* pristine Ir(111), surface Ir atom (bonded to H and 9 Ir, and to Si of the adsorbate; 0.2 Å above the adsorbate-free surface's top heavy atom) beside reacted SiH2(NHtBu)2 (split into C8H20N2Si (on Ir) and 2 × H (on Ir)), 0.63 nm⁻² coverage: r2SCAN ΔSCF on r2SCAN+rVV10 geometries (remark: its lab check passed, but had no case like this; other products may be lower) BE(Ir 4f7/2) relative to the Fermi edge with single-line experimental calibration 60.60 eV, iridium 4f7/2 core-electron binding energy shift (ΔCEBE) from the same level in the substrate -0.21 eV, ΔBE_initial(Ir 4f7/2) vs. substrate peak -0.47 eV, core-hole screening contribution to the Ir 4f7/2 BE shift relative to the substrate signal 0.26 eV